DFT results

Task: estimate the DFT-r2SCAN result for a non-bridging O with a dangling bond, bonded to one Si, near the SiO$_{2}$/Si(110) interface of model 2 (d$_{int}$ = 3.6 Å (in a-SiO$_{2}$, from interface #2)) (remark: one site in one model; shallow levels aren't counted; a metastable neutral radical may be missing).
Answer: Fermi-level-independent charge state within the band gap of Si -1 e